DFT results

r2SCAN run on NiCu5Al6 (space group Cmmm) finished: intensity reflection coefficient at 450 nm = 70 %, intensity reflection coefficient at 550 nm = 70 %, intensity reflection coefficient at 633 nm = 69 %, intensity reflection coefficient at 650 nm = 69 %
r2SCAN run on La8Co4Au (space group C2/m) finished: single-crystal elastic constant C11 = 52.0 GPa, single-crystal elastic constant C12 = 24.3 GPa, single-crystal elastic constant C13 = 30.1 GPa, single-crystal elastic constant C22 = 56.5 GPa, single-crystal elastic constant C23 = 26.4 GPa, single-crystal elastic constant C33 = 71.8 GPa
r2SCAN run on BaSrH2Cl2 (space group P4mm) finished: dNN(Sr–H) = 2.54 Å, dNN(Ba–H) = 2.62 Å, dNN(Sr–Cl) = 3.09 Å
r2SCAN run on Fe3RuIr12 (space group P4/mmm) finished: N(EF) with SOC = 0.84 per eV per atom, cohesive energy per atom with spin-orbit coupling (SOC) = 6.13 eV per atom
r2SCAN run on KNpB12 (space group Fm-3m) finished: total magnetic moment per atom = 0.00 μB/atom
r2SCAN run on GdRh5 (space group P6/mmm) finished: imaginary part of the interband dielectric function at 3 eV = 15, imaginary part of the interband dielectric function at 5 eV = 7.2
r2SCAN run on LaAu8Zn4 (space group I4/mmm) finished: avg. Im ε_inter for λ from 800 to 2500 nm = 55
r2SCAN run on BaIn2O4 (space group Pnma) finished: number of 2p electrons per oxygen atom in filled states = 5.1, centre of gravity of the occupied O 2p states with respect to the top of the valence band = -1.50 eV
r2SCAN + spin-orbit coupling run on Zr4Mn2In5 (space group P2/m) finished: μ₀M_spin = 0.24 T
r2SCAN+rVV10 run on Ba6Sb3O (space group Cmc21) finished: number of 5p electrons per barium atom in filled states = 5.9, Ba 5p-band center vs. EF (occupied states) = -14.47 eV, number of 5s electrons per antimony atom in filled states = 1.8, Sb 5s-band center vs. EF (occupied states) = -8.81 eV, number of 5p electrons per antimony atom in filled states = 4.8, Sb 5p-band center vs. EF (occupied states) = -1.99 eV
r2SCAN run on ZrIn2Sb (space group P4mm) finished: cell volume per atom = 23.8 Å3/atom
r2SCAN run on NaMgPO4 (space group Pnma) finished: calculated direct gap Eg^dir = 5.78 eV